First-principles data

| Compound | Case | Functional | Remark | Result |
|---|---|---|---|---|
| an O vacancy near the interface of amorphous Al2O3 on amorphous InGa3Zn2O8 | 2.4 Å into the amorphous InGa3Zn2O8 from interface 1, at a site bonded to 2 Ga + 2 Zn | HSE06 | one site in one model; this method missed its lab check | isotropic 69Ga hyperfine splitting constant of the atom bearing the most spin density, in the +1 charge state 2352.4 MHz |
| single nitrogen vacancy near the interface of fully strained Al₀.₂₅Ga₀.₇₅N on (0001)-oriented GaN | in GaN, 0.9 Å from interface 2 (GaN (0001̄), N face, against Al₀.₂₅Ga₀.₇₅N), 1 Al + 3 Ga neighbours | HSE06 | one site in one model; this method missed its lab check | isotropic 69Ga hyperfine splitting constant of the atom bearing the most spin density, in the +2 charge state 80.2 MHz |
| V_O + 2 H near the amorphous SiO₂/amorphous InGaZnO₄ interface, model 2 | 3.2 angstroms inside the InGaZnO₄ (amorphous) from interface 1 | HSE06 | one site in one model; the passivant doesn't stay bonded at the defect; this method missed its lab check | isotropic 69Ga hyperfine splitting constant of the atom bearing the most spin density, in the +3 charge state 4419.1 MHz |
| N vacancy near the interface of Si₃N₄ on polar Al₀.₂₅Ga₀.₇₅N surfaces | in Al₀.₂₅Ga₀.₇₅N, 0.8 Å from interface 2 (Al₀.₂₅Ga₀.₇₅N (0001̄), N face, against Si₃N₄), 3 Ga + 1 Si neighbours | HSE06 | one site in one model; this method missed its lab check | isotropic 69Ga hyperfine splitting constant of the atom bearing the most spin density, in the -2 charge state 1900.3 MHz |
| O vacancy near the amorphous Al₂O₃/amorphous InGaZnO₄ interface | at a depth of 0.7 Å in amorphous InGaZnO₄ from interface 2, with 1 Al, 1 Ga and 1 In nearest neighbors | HSE06 | one site in one model; this method missed its lab check | isotropic 69Ga hyperfine splitting constant of the atom bearing the most spin density, in the +1 charge state 2839.8 MHz |
| O vacancy near the amorphous HfO₂/amorphous InGaZn₄O₇ interface | 6.7 Å from interface 1 in a-InGaZn₄O₇, coordinated by 2 Ga and 1 Zn | HSE06 | one site in one model; this method missed its lab check | isotropic 69Ga hyperfine splitting constant of the atom bearing the most spin density, in the +1 charge state 1556.9 MHz |
| near-interfacial nitrogen vacancy in the SiO₂/GaN(11̄00) system | d = 3.4 Å from interface 2 into GaN, NN: 4 Ga | HSE06 | one site in one model; this method missed its lab check | isotropic 69Ga hyperfine splitting constant of the atom bearing the most spin density, in the 0 charge state 1349.1 MHz |